orthorhombic Ca3SiO (space group Pnma), Ca-site La / derived from HSE06, and from a hydrogen-like model (on r²SCAN+rVV10's band mass), and from the study of a defect (r²SCAN+rVV10, against HSE06's band edges) / formation energy of ionized La with the Fermi level at the conduction band minimum 0.77 eV